First-principles data

[ωB97M-V/SMD//B3LYP-D4] second transition state in the aqueous cleavage of the Ge-F bond of Ge(OH)3-F by water, 3 further explicit waters, in pure water, associative path; at this point: H transfer: Ge-F Wiberg bond order (bond to the leaving group) = 0.48, intrinsic atomic orbital charge on the central Ge = 1.78 e, intrinsic atomic orbital charge on the leaving F = -0.65 e
[ωB97M-V/SMD//B3LYP-D4] first transition state in the aqueous cleavage of the Ge-F bond of Ge(OH)3-F by H3PO4, 3 further explicit waters, etchant at 1 mol/L, associative path; at this point: Ge-O forms and 2 H transfers: Ge-F Wiberg bond order (bond to the leaving group) = 0.58, intrinsic atomic orbital charge on the central Ge = 1.82 e, intrinsic atomic orbital charge on the leaving F = -0.60 e, Ge-O Wiberg bond order (forming bond) = 0.21